Computed values

Compound; Space group; System; Theory; Remark; Result
Cr2SnTeO8; Cmmm; neutral O vacancy, O-rich; r2SCAN+U; -; formation energy 3.47 eV
Ti6C2N; C2/m; -; r²SCAN; -; "shear modulus 62 GPa; Young's modulus 164 GPa"
ZnCN2; R-3m, No. 166; -; r²SCAN; -; "density 4.13 g/cm³; energy above competing phases 52 meV/atom; cohesive energy 4.76 eV/atom"
ZrCuGe; Pnma; -; r²SCAN; -; "elongation of the equilibrium shape 1.01; flatness of the equilibrium shape 1.05; share of the equilibrium shape on its main form of face 24 %; mean surface energy of the equilibrium shape 1.73 J/m²; formation energy of a 5 nm particle -0.419 eV per atom; sphericity of the equilibrium shape 0.95"
V2SiO4(100) surface; Fd-3m, No. 227; -; r2SCAN+U; -; adsorption energy of H on an anion -0.56 eV
La2ZrSe5; Pnma, No. 62; -; r²SCAN; -; volume 25.2 Å³/atom
Ag7CuGa8Se8S8; P1; (101) surface; r²SCAN; -; surface energy 0.39 J/m2
Mg8NbPd40Sb7(110) surface; I4/mmm, No. 139; -; r²SCAN; -; surface energy 1.39 J/m2
ZnBe2S3; Fdd2, No. 43; -; r2SCAN+rVV10; -; "binding energy of a hydrogen-like donor 105.1 meV; orbital radius of a hydrogen-like donor 8.9 Å; static permittivity that screens a point charge 7.7"
CrVO4-III; -; -; r2SCAN+rVV10; -; formation energy -2.54 eV/atom
CdGaON; Pca2_1, No. 29; Cs_Cd; the study of a defect (r2SCAN, against HSE06's band edges); -; defect's formation energy in mid-gap, under the growth that favours it 3.47 eV
Sr3Pd3In(010) surface; Cmcm, No. 63; -; RPBE; -; adsorption energy of H by RPBE -0.24 eV
V15AsP64; C2; -; r²SCAN; the magnetic order is undecided; "largest atomic moment 1.70 μB; magnetisation 0.02 T; size of the spin polarisation at Fermi level 27 %"
CrPt2; I4/mmm, No. 139; -; r²SCAN; -; formation energy -0.41 eV/atom
ZnXe7I8F56; C2/m, No. 12; -; r2SCAN+rVV10; -; net magnetic moment 0.00 μB/atom
FeCo3B4; Pm; neutral Fe vacancy; r2SCAN with the RPA's correction; -; energy of a vacancy of the least electronegative element with the RPA's correction 1.21 eV